Calculated properties

crystal; space group; case; method; remark; result
TiPd2Sn; -; thin film exposing the (100) face, about 8 Å thick ({110} on the underlying tetragonal axes), with Ni for the outermost Pd; PBEsol; -; "⟨d_NN⟩ 2.564 angstrom; vertical height h between the lowest and highest atoms 6.657 angstrom; first-neighbor distance from a substitutional site to the film's host atoms 2.369 angstrom"
Sr2Ta2O7 (110); C2/m; 5.6 Å film; HSE06; -; "⟨d_NN⟩ 1.948 angstrom; z_max − z_min of the slab's atomic positions 4.584 angstrom; minimum nearest-neighbour distance 1.821 angstrom"
AgAuCl4; C2/c; sheet, 1 layer; HSE06+D3; -; "⟨d_NN⟩ 2.351 angstrom; vertical height h between the lowest and highest atoms 2.947 angstrom; a-axis lattice constant 4.183 angstrom; lattice constant b 13.17 angstrom"
CaY3 (11-20); P-6m2; 3.6 Å film; r²SCAN; -; "⟨d_NN⟩ 3.422 angstrom; z_max − z_min of the slab's atomic positions 2.133 angstrom; minimum nearest-neighbour distance 3.283 angstrom"
Ti2NbCN2 (100); I4mm; 9.1 Å film; r²SCAN; -; "⟨d_NN⟩ 2.063 angstrom; z_max − z_min of the slab's atomic positions 7.683 angstrom; minimum nearest-neighbour distance 1.987 angstrom"
HfIr2In (100); I4/mmm; 4.3 Å film; r²SCAN; -; "⟨d_NN⟩ 2.634 angstrom; z_max − z_min of the slab's atomic positions 2.991 angstrom; minimum nearest-neighbour distance 2.569 angstrom"
Cr2HfVN4 (11-20); R3m; 6.0 Å film; r²SCAN; doubtful; "⟨d_NN⟩ 1.970 angstrom; z_max − z_min of the slab's atomic positions 4.682 angstrom; minimum nearest-neighbour distance 1.822 angstrom"
CaZn2GaSi; -; (100) film, about 8 Å thick (on the ordered crystal's own axes), with Sr for the outermost Ca; PBEsol; -; "⟨d_NN⟩ 2.646 angstrom; vertical height h between the lowest and highest atoms 6.557 angstrom; first-neighbor distance from a substitutional site to the film's host atoms 3.265 angstrom"
CsCl-type CaPd (110); -; 14.7 Å film; r²SCAN; -; "⟨d_NN⟩ 2.949 angstrom; z_max − z_min of the slab's atomic positions 12.67 angstrom; minimum nearest-neighbour distance 2.872 angstrom"
RuInI6; C2; two-dimensional (2D) nanosheet, 1 layer; rev-vdW-DF2; -; "⟨d_NN⟩ 2.729 angstrom; vertical height h between the lowest and highest atoms 3.180 angstrom; a-axis lattice constant 7.128 angstrom"
BaFeCoP2 (100); I-4m2; 5.6 Å film; PBEsol; -; "⟨d_NN⟩ 2.362 angstrom; z_max − z_min of the slab's atomic positions 4.098 angstrom; minimum nearest-neighbour distance 2.110 angstrom"
MnCuGa; P-62m; (10-10) surface, 14.1 Å film; r²SCAN; -; "⟨d_NN⟩ 2.534 angstrom; z_max − z_min of the slab's atomic positions 12.47 angstrom; minimum nearest-neighbour distance 2.468 angstrom"